Simulation summary

InGa₅P₆ (indium gallium phosphide) (Pmm2, #25), cadmium replacing gallium (site 3 of 3), 1 out of 10 | LDA (remark: doubtful: it includes the strain energy of another functional's geometry) | energy of substitution 1.55 eV
GeSe₂Sn₂Te₂ (C2/m, #12) | AM05 (remark: doubtful: it includes the strain energy of another functional's geometry) | mixing energy relative to Sn₂GeTe₄ and Sn₂GeSe₄ in the C2/m structure 18.90 meV per atom
Y-Ni-Cd compound YNi₄Cd (F4̄3m, #216) | MACE-MPA-0 (machine-learned potential) | V/N 14.6 A^3/atom
HgSTe₄Zn₄ (Cm, #8), neutral zinc-site vacancy (next to 4 Te), 30-atom supercell, referenced to the pure elements | HSE (remark: doubtful: it includes the strain energy of another functional's geometry) | formation energy E_f 3.27 eV
Ag₂BaF₂SrTe₂ (P4mm, #99), calcium replacing strontium, 1 out of 4 | r²SCAN | energy of substitution 0.46 eV
Hf-Zr-Rh compound Hf₂Zr₃Rh₃ (Immm, #71), (100)-oriented surface, 5.1 Å thick | r²SCAN | vacuum work function 3.85 eV
Mo6CoPt (P4/mmm) | HISS | D(E) averaged from about 0.4 eV below to about 0.4 eV above EF 0.632 states/eV per atom
BaCaAs₂ (barium calcium arsenide) (P6̄m2, #187), (112̄0)-oriented surface, 11.8 Å thick | HSE | ionization potential (IP) 3.03 eV
Ti3Ni, (001) film, about 8 Å thick, with Fe for the outermost Ni | HISS | vacuum work function 4.22 eV
Ba-Sr-Cu compound Ba₂Sr₂Cu (P4/mmm, #123), neutral copper self-interstitial, simulation box of 30 atoms | r²SCAN | D(E) averaged from about 0.4 eV below to about 0.4 eV above EF 1.011 states/eV per atom
Li2CaAg2As2 (R-3m), (10-11) surface, 3.7 Å film | r2SCAN+SOC (remark: doubtful: the gap is so narrow that the bands may be crossed or inverted) | calculated smallest direct gap 0.034 eV
α-FeSi₂, nickel replacing silicon, 1 out of 16 | MACE-MPA-0 (machine-learned potential) | energy of substitution 0.48 eV
Al₅AsPSb₃ (R3m, #160), germanium replacing aluminum (next to 3 P and 1 Sb), 1 out of 20 | GGA-PBEsol (remark: doubtful: the moment doesn't fit the electron count, so bands are partly filled on this k-mesh) | cell spin magnetic moment 0.556 μB | largest atomic spin magnetic moment 0.089 μB
α2-AlTi₃, silver replacing aluminum, 1 out of 6 | HSE (remark: doubtful: it includes the strain energy of another functional's geometry) | energy of substitution 1.99 eV
AuCl (gold chloride) (I4₁/amd, #141) | HSE | calculated widest gap in the density of states around EF 2.608 eV | calculated occupied-unoccupied gap 2.608 eV
Cs2KInBr4 (P2/m), neutral K interstitial, 32-atom cell, from the pure elements | GGA-PBEsol | formation energy E_f 0.58 eV
Mn-Co-Ga compound MnCo₃Ga₂ (Cmmm, #65), (010)-oriented surface, 5.9 Å thick | GGA-PBEsol | D(E) averaged from about 0.2 eV below to about 0.2 eV above EF 0.749 states/eV per atom | spin polarization around the Fermi energy 5.75 % | largest atomic spin magnetic moment 2.461 μB
WMo3S2Te6 (Cm), neutral Mo-on-Te antisite (site 2 of 6), 24-atom cell, from the pure elements | HSE (remark: doubtful: it includes the strain energy of another functional's geometry) | formation energy E_f 4.66 eV
Hf2RuAl3 (P63/mmc), (10-10) surface, 13.6 Å film | vdW-DF-cx | D(E) averaged from about 0.2 eV below to about 0.2 eV above EF 0.809 states/eV per atom
Ba₄HfO₆ (barium hafnium oxide) (R3̄c, #167), lanthanum replacing barium (6-fold site), 1 out of 16 | r²SCAN (remark: doubtful: the cells may be in different spin or electronic states, so their differences needn't come from the stated change) | calculated widest gap in the density of states around EF 3.453 eV | calculated occupied-unoccupied gap 0.000 eV
α-B (R3̄m, #166), substitutional chromium impurity (7-fold site), 1 out of 48 | DD-r2SCANH | calculated widest gap in the density of states around EF 1.895 eV | calculated occupied-unoccupied gap 1.895 eV | cell spin magnetic moment 3 μB | largest atomic spin magnetic moment 2.808 μB [lab value: undoped B (β-rhombohedral, R-3m): band gap = 1.5 eV (approximate)]
Mg3Pt3Al2 (P63/mcm), neutral Al vacancy, 32-atom cell, from the pure elements | r²SCAN (remark: doubtful) | formation energy E_f 2.37 eV
BaY2O4 (Cmcm) | sX-LDA | calculated widest gap in the density of states around EF 4.185 eV | calculated occupied-unoccupied gap 4.185 eV
Hg₂MgSTe₂ (Cm, #8), neutral mercury-on-magnesium antisite, 36-atom supercell, referenced to the pure elements | MACE-MPA-0 (machine-learned potential) | formation energy E_f 1.71 eV
ScRh₂Si (scandium rhodium silicide) (I4/mmm, #139) | r²SCAN | ΔHf -1.01 eV/atom
Na2LiTlCl6 (R3) | r2SCAN+D3(BJ) | calculated widest gap in the density of states around EF 3.956 eV | calculated occupied-unoccupied gap 3.037 eV
(001)-oriented GeMg₂O₄ surface (Fddd, #70), 10.8 Å thick | MACE-MPA-0+D3(BJ) (machine-learned potential) | surface energy σ 1.35 J m⁻²
Hf-Pd-Zn compound HfPd₅Zn (P4/mmm, #123), neutral palladium-site vacancy (12-fold site), 28-atom supercell, referenced to the pure elements | BEEF-vdW (remark: doubtful: it includes the strain energy of another functional's geometry) | formation energy E_f 1.49 eV
Sc₂InN₃ (scandium indium nitride) (P4/nmm, #129), (100)-oriented surface, 4.8 Å thick | GGA-PBEsol | calculated VBM–CBM gap 0.00 eV
(101)-oriented Cu₂Se₄Si surface (I4̄2m, #121), 14.2 Å thick | r²SCAN | surface energy σ 0.31 J m⁻²
FeBi₂F₈ (iron bismuth fluoride) (C2/m, #12) | r2SCAN+rVV10 | magnetic moment 0.36 μ_B/atom
CHf₄N₅Ti₂ (P3m1, #156), neutral carbon-site vacancy, 48-atom supercell, referenced to the pure elements | PET-MAD-S 1.6 (machine-learned potential) | formation energy E_f 2.20 eV